Comparing methods with experiment: density

LuAgSe2 (P212121). Calculations give 7.65 g/cm³ with r2SCAN meta-GGA, 7.75 g/cm³ with r2SCAN+D4, 7.54 g/cm³ with HSE06 hybrid DFT and 7.8 g/cm³ with r2SCAN+rVV10. In the lab it is 7.64 g/cm³ (orthorhombic, AgErSe2 type, X-ray density).

Fe3(PO4)2·4H2O (P21/c). Calculations give 3.129 g/cm³ with HSE06 hybrid DFT and 3.17 g/cm³ with r2SCAN+U. In the lab it is 3.12 g/cm³ (ludlamite, specific gravity), 3.19 g/cm³ (ludlamite) and 3.21 g/cm³ (ludlamite, calculated from X-ray cell).

catangasite (Ca3Ga3TaSi2O14). Calculations give 4.66 g/cm³ with r2SCANh, 4.63 g/cm³ with r2SCAN meta-GGA, 4.6 g/cm³ with HSE06 hybrid DFT and 4.69 g/cm³ with r2SCAN+rVV10. In the lab it is 4.63 g/cm³ (langasite type, single crystal, 298 K).

Mo2FeB2 (P4/mbm). Calculations give 8.5 g/cm³ with r2SCAN meta-GGA, 8.756 g/cm³ with DFT (PBEsol), 8.95 g/cm³ with DFT-LDA and 8.51 g/cm³ with DFT (PBE). Measurements give 8.441 g/cm³.

stannite Cu2MgSnSe4. Calculations give 5.135 g/cm³ with DFT (PBEsol), 5.07 g/cm³ with r2SCAN meta-GGA, 5.13 g/cm³ with r2SCAN+rVV10, 5.01 g/cm³ with HSE06 hybrid DFT and 5.18 g/cm³ with HSEsol. Measurements give 5.197 g/cm³ (tetragonal, X-ray density) and 5.188 g/cm³ (tetragonal, polycrystal, directly measured).

lecontite (NH4NaSO4·2H2O). Calculations give 1.83 g/cm³ with r2SCAN+rVV10. In the lab it is 1.745 g/cm³ (lecontite, phase I, 298 K) and 1.747 g/cm³ (lecontite, from X-ray cell).

Cd4GeSe6 (Cc). Calculations give 5.75 g/cm³ with HSEsol, 5.69 g/cm³ with r2SCAN+rVV10 and 5.54 g/cm³ with r2SCAN meta-GGA. Measurements give 5.57 g/cm³ (monoclinic, experimental density) and 5.75 g/cm³ (monoclinic, calculated from X-ray cell).

CuFeSe2 (I-42d). Calculations give 5.53 g/cm³ with r2SCAN+rVV10 and 5.46 g/cm³ with r2SCAN meta-GGA. Experiment gives 5.45 g/cm³ (eskebornite, X-ray density).